ordered Mg₀.₂₅Zn₀.₇₅Se (#215); PET-MAD-S 1.6+D3(BJ) (machine-learned potential); VRH shear modulus G: 26.22 GPa; aggregate Young's modulus Y (VRH): 68.59 GPa; elastic stiffness constant C11: 81.30 GPa; elastic stiffness constant C12: 48.52 GPa; elastic stiffness constant C44: 35.94 GPa; Voigt-Reuss-Hill Poisson ratio ν_VRH: 0.308
Y₄BiSb₃ (#65); MACE-MPA-0 (machine-learned potential); VRH shear modulus G: 33.69 GPa; aggregate Young's modulus Y (VRH): 84.30 GPa; Voigt-Reuss-Hill Poisson ratio ν_VRH: 0.251; longitudinal wave speed cL in a polycrystal: 4.004 km/s; aggregate shear-wave velocity VS: 2.308 km/s; ΘD (elastic): 244.2 K
ordered Si₀.₁₂₅Ge₀.₈₇₅ (#115); GFN1-xTB (tight binding); VRH shear modulus G: 34.94 GPa; aggregate Young's modulus Y (VRH): 89.79 GPa; elastic stiffness constant C11: 120.4 GPa; elastic stiffness constant C12: 38.02 GPa; elastic stiffness constant C13: 51.49 GPa; elastic stiffness constant C33: 103.6 GPa
ordered AlP₀.₅As₀.₅ (#164); PET-OMat-S (machine-learned potential); VRH shear modulus G: 28.79 GPa; aggregate Young's modulus Y (VRH): 77.39 GPa; elastic stiffness constant C11: 133.0 GPa; elastic stiffness constant C12: 60.45 GPa; elastic stiffness constant C13: 55.08 GPa; elastic stiffness constant C33: 137.0 GPa
TiRh₃B (#221); PET-MAD-S 1.6 (machine-learned potential); VRH shear modulus G: 98.75 GPa; aggregate Young's modulus Y (VRH): 257.3 GPa; elastic stiffness constant C11: 425.2 GPa; elastic stiffness constant C12: 113.7 GPa; elastic stiffness constant C44: 72.19 GPa; Voigt-Reuss-Hill Poisson ratio ν_VRH: 0.303
Mg₂CdSnSe₄ (#5); SevenNet-l3i5 (machine-learned potential); VRH shear modulus G: 26.37 GPa; aggregate Young's modulus Y (VRH): 68.26 GPa; largest normal-mode wavenumber at the simulation cell's Brillouin-zone center: 216.6 cm-1; energy per atom referenced to the Pmm2 atomic arrangement: 3.283 meV atom⁻¹; Voigt-Reuss-Hill Poisson ratio ν_VRH: 0.294; longitudinal wave speed cL in a polycrystal: 4.141 km/s
Pb₂HgSSe₂ (#36); MACE-MPA-0 (machine-learned potential); VRH shear modulus G: 13.16 GPa; aggregate Young's modulus Y (VRH): 32.72 GPa; Voigt-Reuss-Hill Poisson ratio ν_VRH: 0.243; longitudinal wave speed cL in a polycrystal: 2.254 km/s; aggregate shear-wave velocity VS: 1.312 km/s; ΘD (elastic): 140.8 K
Ca₈Hg₆AlCd (#65); SevenNet-l3i5 (machine-learned potential); VRH shear modulus G: 15.98 GPa; aggregate Young's modulus Y (VRH): 41.75 GPa; Voigt-Reuss-Hill Poisson ratio ν_VRH: 0.306; longitudinal wave speed cL in a polycrystal: 3.014 km/s; aggregate shear-wave velocity VS: 1.593 km/s; ΘD (elastic): 175.8 K
Nb2MoGe2 (P4/mbm); PET-OMAD-S (machine-learned potential); VRH shear modulus G: 91.20 GPa; aggregate Young's modulus Y (VRH): 235.0 GPa; elastic stiffness constant C11: 306.2 GPa; elastic stiffness constant C12: 139.7 GPa; elastic stiffness constant C13: 136.9 GPa; elastic stiffness constant C33: 239.7 GPa
CaZrO₃ (#127); rigid-ion Morse (force field); VRH shear modulus G: 99.04 GPa; aggregate Young's modulus Y (VRH): 250.7 GPa; elastic stiffness constant C11: 259.3 GPa; elastic stiffness constant C12: 157.7 GPa; elastic stiffness constant C13: 74.66 GPa; elastic stiffness constant C33: 491.1 GPa [experiment: CaZrO3 (Pnma): Young's modulus 180 GPa (ceramic)]
ScInTe2 (R-3m); MACE-MPA-0 (machine-learned potential); VRH shear modulus G: 19.23 GPa; aggregate Young's modulus Y (VRH): 46.84 GPa; elastic stiffness constant C11: 54.38 GPa; elastic stiffness constant C12: 8.65 GPa; elastic stiffness constant C13: 17.25 GPa; elastic stiffness constant C33: 54.90 GPa
WHf₂Si₂C₅ (#160); PET-OMAD-S (machine-learned potential); VRH shear modulus G: 56.94 GPa; aggregate Young's modulus Y (VRH): 154.8 GPa; elastic stiffness constant C11: 290.9 GPa; elastic stiffness constant C12: 113.6 GPa; elastic stiffness constant C13: 124.6 GPa; elastic stiffness constant C33: 350.2 GPa
AgAuNiIn (P3m1); PET-OMat-S (machine-learned potential); VRH shear modulus G: 20.60 GPa; aggregate Young's modulus Y (VRH): 57.52 GPa; elastic stiffness constant C11: 98.36 GPa; elastic stiffness constant C12: 76.23 GPa; elastic stiffness constant C13: 91.00 GPa; elastic stiffness constant C33: 167.4 GPa
Fe₉Al₂Ga (#12), C2/m ordered phase; MACE-MPA-0 (machine-learned potential); VRH shear modulus G: 67.13 GPa; aggregate Young's modulus Y (VRH): 178.1 GPa; largest normal-mode wavenumber at the simulation cell's Brillouin-zone center: 344.5 cm-1; energy per atom referenced to the Immm atomic arrangement: -0.717 meV atom⁻¹; Voigt-Reuss-Hill Poisson ratio ν_VRH: 0.327; longitudinal wave speed cL in a polycrystal: 6.044 km/s
Cd₂Zn₂SeTe₃ (#25); PET-OMat-S+D3(BJ) (machine-learned potential); VRH shear modulus G: 17.34 GPa; aggregate Young's modulus Y (VRH): 46.19 GPa; largest normal-mode wavenumber at the simulation cell's Brillouin-zone center: 187.4 cm-1; energy per atom referenced to the Fmm2 atomic arrangement: 2.490 meV atom⁻¹; Voigt-Reuss-Hill Poisson ratio ν_VRH: 0.332; longitudinal wave speed cL in a polycrystal: 3.481 km/s
Ti₂Nb₅ (#12); MACE-MPA-0 (machine-learned potential); VRH shear modulus G: 15.82 GPa; aggregate Young's modulus Y (VRH): 45.52 GPa; Voigt-Reuss-Hill Poisson ratio ν_VRH: 0.438; longitudinal wave speed cL in a polycrystal: 4.426 km/s; aggregate shear-wave velocity VS: 1.466 km/s; ΘD (elastic): 189.3 K